| formula | symmetry | method | calculated width of the largest electronic gap close to EF [eV] | calculated energy gap between occupied and unoccupied states [eV] |
|---|---|---|---|---|
| Be₂SrK₂F₈ | R3̄m, No. 166 | HSE06 | 9.497 | 9.497 |